DFT results

Formula & Case & Method & Remark & Result \\
\hline
melt-quenched amorphous InGaZnO4 (quench rate 3 K/ps) & Ga atom (bonded to 4 O; 3.10 Å from the defect) at interstitial H (charge +1; as a hydroxyl; nearest metals Zn at 2.4 Å, In at 2.6 Å, In at 2.7 Å, Zn at 2.9 Å and Zn at 3.0 Å) & HSE06 on r2SCAN geometries & such values missed their lab check; a learned potential made the glass & ⁷¹Ga NMR quadrupolar coupling parameter C_Q 13.4 MHz \\
OsO4 adsorbate on the (101) surface of α-cristobalite SiO2 with a single silanol coverage of 4.9 per nm² & coverage 0.61 × 10¹⁴ cm⁻², molecular state & ωB97M-V//r2SCAN+rVV10 & the same calculation in r2SCAN+rVV10 missed its lab check & electronic adsorption energy ΔE_ads, exothermic negative -0.42 eV \\
SiMe3(OH) adsorbed on bare Ru(0001) & coverage 0.99 per nm², intact & r2SCAN+rVV10 & - & shortest bond from adsorbate O to surface Ru 2.22 Å; largest adsorption-induced change in Si-O bond length 0.042 Å; largest adsorption-induced change in Si-C bond length -0.012 Å \\
MeSO3H adsorbed on bare monoclinic WO3(001) & coverage 0.92 × 10¹⁴ cm⁻², molecular state & ωB97M-V//r2SCAN+rVV10 & not checked against measurements & electronic adsorption energy ΔE_ads, exothermic negative -1.44 eV \\
reaction Rh(hfac)* + O* → Rh(CF3C(O)CC(CF3)O)* + OH* on Rh(111) & hfac: hexafluoroacetylacetonate & RPBE//rev-vdW-DF2 & this method puts whole depositions too far uphill & energy change of the surface reaction, each species adsorbed on its own 0.36 eV \\
the gas-phase ion-pair formation e⁻ + TaF5(NHMe2) → TaF4(NHMe2)⁺ + F⁻ + e⁻ & - & ωB97M-V//ωB97X-D3(BJ) & not checked against measurements & thermochemical threshold at 0 K 9.21 eV \\
ferroelectric orthorhombic hafnium oxide & boron substitutional on hafnium & G0W0 from r2SCAN + r2SCAN relaxation energies & the carriers may be the host's own; a charge may not be stable; the host's gap may be too narrow; the carriers probably lie mostly on the host's atoms; a doubtful quasiparticle; not converged with the cell's size; not checked against measurements & double donor level (+2/+1) above E_v 0.19 eV \\
lone Ta atom on a substrate-free pristine InSe single layer & - & RPBE on r2SCAN+rVV10 geometries & not checked against measurements; the atom pulls one of the sheet's from its place & penetration barrier through the sheet from the landing site 1.31 eV \\